crystal, system, functional, remark, Arrhenius parameter Ea for the rate constant from the adsorbed state at 400 °C [eV], log10 of the pre-exponential factor for the reaction from the adsorbed state in s⁻¹ at 400 °C, log10[k(400 °C)/s⁻¹] for the adsorbed precursor state reacting, "log10 of forward reaction events per site per second at 400 °C, disregarding the reverse reaction"
hydroxylated monoclinic HfO₂(-111) surface with 2.3 terminal and 2.3 bridging OH groups per nm², "reaction [C4H9S]* + MoO2Cl2 → Cl* + [C4H9S]MoO2Cl* at a full inhibitor layer of butanethiol (bound by BuSH + OH* → C4H9S* + H2O; 3.8 per nm²), less one molecule per cell,, lateral cell area 1.31 nm², under 10 Pa of gas", transition-state theory on r²SCAN+rVV10, "not checked against measurements; from a constrained structure, not a true saddle; with estimated vibrations", 0.85, 13.2, 6.9, 4.2